Calculations on positive charge carriers (holes) in InTaO₃ (C2/m, no. 12) with HSE06 + SOC yield a largest ratio of power factor to scattering time at 300 K of 15 ×10¹⁰ W/(m K² s), a largest ratio of power factor to scattering time at 600 K of 24 ×10¹⁰ W/(m K² s) and a largest ratio of power factor to scattering time at 900 K of 28 ×10¹⁰ W/(m K² s).
With r²SCAN + SOC, we obtain for conduction electrons in CdBeSe₂ (Pna2₁, no. 33) a largest ratio of power factor to scattering time at 300 K of 1.8 ×10¹⁰ W/(m K² s), a largest ratio of power factor to scattering time at 600 K of 4.7 ×10¹⁰ W/(m K² s) and a largest ratio of power factor to scattering time at 900 K of 8.3 ×10¹⁰ W/(m K² s).